DFT results

| formula | symmetry | functional | result |
|---|---|---|---|
| triclinic CaFe(NO)(CN)5·4H2O | P-1 | r2SCAN+rVV10 | N 2p electron count per atom (filled states) 3.5; nitrogen 2p band centre (filled states only, valence band top at zero) -2.66 eV; H 1s electron count per atom (filled states) 0.3; hydrogen 1s band centre (filled states only, valence band top at zero) -6.68 eV |
| orthorhombic C7H7BF3KO | Pca21 | r2SCAN+rVV10 | C 2p electron count per atom (filled states) 2.9; carbon 2p band centre (filled states only, valence band top at zero) -4.45 eV; O 2p electron count per atom (filled states) 4.2; oxygen 2p band centre (filled states only, valence band top at zero) -4.39 eV; F 2p electron count per atom (filled states) 5.5; fluorine 2p band centre (filled states only, valence band top at zero) -5.00 eV |
| monoclinic Ce2NbReN6 | P21/c | r2SCAN meta-GGA | Re 5d electron count per atom (filled states) 4.3; Re 5d-band center vs. EF (occupied states) -5.08 eV; N 2p electron count per atom (filled states) 3.9; N 2p-band center vs. EF (occupied states) -3.83 eV |
| monoclinic Y4Nb2Al3C3 | C2/c | r2SCAN meta-GGA | Y 4d electron count per atom (filled states) 2.0; Nb 4d electron count per atom (filled states) 4.0; Nb 4d-band center vs. EF (occupied states) -2.62 eV; Al 3p electron count per atom (filled states) 2.3; Al 3p-band center vs. EF (occupied states) -2.11 eV; C 2p electron count per atom (filled states) 3.2 |
| orthorhombic Sr3Pd4As4 | Immm | r2SCAN meta-GGA | Pd 4d electron count per atom (filled states) 9.4; Pd 4d-band center vs. EF (occupied states) -3.19 eV; As 4s electron count per atom (filled states) 1.7; As 4s-band center vs. EF (occupied states) -11.35 eV; As 4p electron count per atom (filled states) 4.0; As 4p-band center vs. EF (occupied states) -3.28 eV |
| tetragonal Sm2Bi2Ti3O12 | I4/mmm | r2SCAN meta-GGA | Ti 3d electron count per atom (filled states) 2.0; titanium 3d band centre (filled states only, valence band top at zero) -3.41 eV; O 2p electron count per atom (filled states) 4.9; oxygen 2p band centre (filled states only, valence band top at zero) -2.49 eV |
| tetragonal Ta3PdAu | I4mm | r2SCAN meta-GGA | Ta 5d electron count per atom (filled states) 4.0; Ta 5d-band center vs. EF (occupied states) -2.20 eV; Pd 4d electron count per atom (filled states) 9.2; Pd 4d-band center vs. EF (occupied states) -3.56 eV; Au 5d electron count per atom (filled states) 9.5; Au 5d-band center vs. EF (occupied states) -5.35 eV |
| rhombohedral YMg2Au2Ga2 | R-3m | r2SCAN meta-GGA | Y 4d electron count per atom (filled states) 2.2; Y 4d-band center vs. EF (occupied states) -2.37 eV; Au 5d electron count per atom (filled states) 9.6; Au 5d-band center vs. EF (occupied states) -5.35 eV; Ga 4s electron count per atom (filled states) 1.4; Ga 4s-band center vs. EF (occupied states) -6.63 eV |
| TlCr2PaO8 | C2/m | r2SCAN meta-GGA | Tl 6s electron count per atom (filled states) 1.9; thallium 6s band centre (filled states only, valence band top at zero) -4.27 eV; Tl 6p electron count per atom (filled states) 0.4; thallium 6p band centre (filled states only, valence band top at zero) -4.70 eV; Cr 3d electron count per atom (filled states) 3.9; chromium 3d band centre (filled states only, valence band top at zero) -5.02 eV |
| tetragonal Sr2Pt3AgSi4 | P-4m2 | r2SCAN meta-GGA | Pt 5d electron count per atom (filled states) 9.0; Pt 5d-band center vs. EF (occupied states) -4.08 eV; Ag 4d electron count per atom (filled states) 9.7; Ag 4d-band center vs. EF (occupied states) -5.69 eV; Si 3p electron count per atom (filled states) 3.1; Si 3p-band center vs. EF (occupied states) -3.47 eV |
| ZrTiPt | Amm2 | r2SCAN meta-GGA | Zr 4d electron count per atom (filled states) 3.1; Zr 4d-band center vs. EF (occupied states) -1.75 eV; Ti 3d electron count per atom (filled states) 2.9; Ti 3d-band center vs. EF (occupied states) -1.53 eV; Pt 5d electron count per atom (filled states) 8.8; Pt 5d-band center vs. EF (occupied states) -4.16 eV |
| monoclinic C13H19ClO4 | P21 | r2SCAN+rVV10 | C 2p electron count per atom (filled states) 2.8; carbon 2p band centre (filled states only, valence band top at zero) -4.67 eV; H 1s electron count per atom (filled states) 0.7; hydrogen 1s band centre (filled states only, valence band top at zero) -4.78 eV; O 2p electron count per atom (filled states) 4.5; oxygen 2p band centre (filled states only, valence band top at zero) -3.31 eV |